cubic La₃SiCl₃ (I4₁32, #214) / DFT (r2SCAN) / modulus of rigidity (G): 18 GPa / Young modulus: 46 GPa
trigonal Pr₃Al₄Si₆(101̄2) surface (P3̄m1, #164) / DFT (r2SCAN) / surface energy γ: 0.8 J/m^2
monoclinic TeSe₄ (Cc, #9) / r2SCAN+D4 / calculated band-gap energy: 0.8 eV [experimental value: TeSe4 (amorphous): optical gap = 1.48 eV (film, 298 K, Tauc plot)]
cubic Sc₂ZrAg (Fm3̄m, #225) / DFT (r2SCAN) / largest local moment: 1.28 Bohr magnetons / μ_0M_s: 0.43 T / abs(P(EF)): 41 % / FM stabilisation energy against the most favourable competing order: 79 meV per magnetic atom